Q: What does r2SCAN+rVV10 give for monoclinic Hf0.25Zr0.75O2 (P21/c) with uncompensated O vacancies on 6.25% of O sites (unstressed, disorder represented by a single Zr24Hf8O60 quasirandom cell)?
A: The ρ is 6.872 g cm⁻³ and the effective polar phonon frequency is 356 1/cm.

Q: What does r2SCAN+rVV10 give for t-Hf0.5Zr0.5O2:Ba (P42/nmc) with 3.12% Ba on the cation sublattice and 1.56% charge-compensating V_O on the O sublattice (lattice-matched to the polar phase's (001) plane under -2% biaxial strain, own minimum-energy orientation, cation disorder from a single Zr16Hf15BaO63 SQS) (remark: the tetragonal cell is distorted, and is tetragonal only on average)?
A: The ρ is 8.265 g cm⁻³ and the effective polar phonon frequency is 259 1/cm.

Q: What does r2SCAN+rVV10 give for tetragonal (P42/nmc) Hf0.5Zr0.5O2 with Zn on 9.38% of the cation sites and compensating vacancies on 4.69% of the O sites (stress-free, one quasi-random Zr15Hf14Zn3O61 cell) (remark: the tetragonal cell is distorted, and is tetragonal only on average)?
A: The ρ is 7.898 g cm⁻³ and the effective polar phonon frequency is 281 1/cm.

Q: What does GGA-PBEsol give for randomly distributed S_Al substitutional defects in ruthenium monoaluminide (space group Pm-3m) (Al-site fraction 6%, overall site fraction 2.8/100)?
A: The mass density is 8.11 g cm⁻³ and the volume change relative to the perfect crystal with the same number of lattice sites (uncertainty at least 0.5 percentage points) is -0.4 %.